According to transition-state theory on RPBE//r2SCAN+rVV10, the etch step (*C)3SiH + HCl(g) → (*C)3SiCl + H2(g) (HCl replacing H) on H-terminated 4H-SiC(0001) (one H per surface Si atom) (A_cell = 0.98 nm²) (remark: r2SCAN+rVV10 missed its lab check on barriers; on the hexagonally stacked one of this polytype's two terraces) has a log10 of the rate of crossing the barrier in s⁻¹ (from the gas at 1 Torr, per free site, 25 °C) of -30.8, a log10 of the rate of crossing the barrier in s⁻¹ (from the gas at 1 Torr, per free site, 250 °C) of -16.3 and a log10 of the rate of crossing the barrier in s⁻¹ (from the gas at 1 Torr, per free site, 600 °C) of -8.5.